First-principles data

Compound & Symmetry & Method & Remark & Energy of mixing from PbCd5S6 and PbCd5Te6 in the R3 structure [meV/atom] \\
\hline
Cd5PbS4Te2 & #1 & hybrid DFT (HSE06) & doubtful: it includes the strain energy of another functional's geometry & 10.04 \\